First-principles data

Q: What does MACE-MPA-0 (machine-learned potential) give for B13C2 (R-3m) (-0.75% biaxial strain in the (10-10) plane)?
A: The strain-induced change in total energy is 0.920 meV per atom and the mean biaxial stress (tension positive) is -2.629 GPa.

Q: What does DFT-PBEsol give for Mg2ZnO3 (P-3m1) (-3% uniaxial strain along [0001])?
A: The average transverse strain is 0.691 %.

Q: What does DFT-PBEsol give for Sr<sub>2</sub>CaFeO<sub>4</sub> (strontium calcium iron oxide) (Pmmm)?
A: The average DOS within approximately ±0.2 eV of the Fermi level is 0.249 states/eV per atom, the spin polarization around the Fermi energy is -29.29 % and the maximum site-projected spin moment is 2.905 μ_B.

Task: estimate the DFT (LDA) result for the Li-Cd-Ga compound LiCdGa<sub>2</sub> (P2/m).
Answer: computed band gap 0.00 eV

Task: estimate the DFT-PBEsol result for ScCdInO<sub>4</sub> (scandium cadmium indium oxide) (R3m) (biaxial ε<sub>∥</sub> = -2%, (11-20) plane).
Answer: electron effective mass m* 0.28 m0

Task: estimate the PET-OMat-S (machine-learned potential) result for the Ni-Ag-Cu-Bi compound Ni<sub>4</sub>AgCuBi<sub>2</sub> (Pm) (remark: doubtful: it relaxed to a cell whose proportions differ from the given one's by over 8%).
Answer: lowest zone-centre optic mode frequency (negative when imaginary) 48.21 cm⁻¹

Q: What does DFT-PBE give for Fe3Co2Pt (P4/mmm)?
A: The average DOS within approximately ±0.2 eV of the Fermi level is 0.666 states/eV per atom, the spin polarization around the Fermi energy is -54.73 % and the maximum site-projected spin moment is 2.838 μ_B.

Q: What does DFT-PBEsol give for cubic double perovskite BYNO (uniaxial strain ε = -3% along [111])?
A: The m<sub>h</sub>* (harmonic average over directions) is 1.406 m0, the strain-induced change in total energy is 7.703 meV per atom and the uniaxial stress σ (positive in tension) is -5.588 GPa.

Q: What does PET-MAD-S 1.6 (machine-learned potential) give for BiNb<sub>2</sub>Ge<sub>2</sub>Sb (P4mm) (biaxial ε<sub>∥</sub> = +1.6%, (100) plane)?
A: The average volume per atom is 20.2 A^3/atom.

Task: estimate the BLYP result for LuSe (lutetium monoselenide) (P6<sub>3</sub>mc).
Answer: Fermi-level density of states 1.585 states/eV per atom and mean Fermi velocity ⟨v<sub>F</sub>⟩ 2.247 10⁵ m/s

Task: estimate the DFT-PBEsol result for the Pt-Cu-Ga compound PtCuGa<sub>2</sub> (P4/mmm).
Answer: computed band gap 0.00 eV

Task: estimate the DFT-PBEsol result for the Mn-Ni-Al compound MnNi<sub>3</sub>Al<sub>2</sub> (I4/mmm) (ordered I4/mmm structure with 56% unlike-atom pairs).
Answer: formation energy from the elements -0.46 eV/atom

Q: What does PBEsol+SOC give for WPtSe<sub>4</sub> (tungsten platinum selenide) (Pmn2<sub>1</sub>)?
A: The computed band gap is 0.00 eV.

Task: estimate the GFN1-xTB (tight binding) result for a sheet of PtS<sub>2</sub> (platinum disulfide) (both in-plane lattice constants changed by +4.8%).
Answer: strain-induced change in total energy 39.59 meV per atom and mean in-plane stress (σ<sub>xx</sub> + σ<sub>yy</sub>)/2 (negative in compression) 3.293 N/m

Task: estimate the DFT-r2SCAN result for the Ag-Bi compound Ag<sub>2</sub>Bi<sub>3</sub> (P-3m1).
Answer: average volume per atom 27.5 A^3/atom

Task: estimate the DFT-HSE06 result for ordered AlP<sub>0.75</sub>As<sub>0.25</sub> (Cm) (fixed Ga<sub>4</sub>P<sub>3</sub>As cell).
Answer: computed lowest direct bandgap 2.462 eV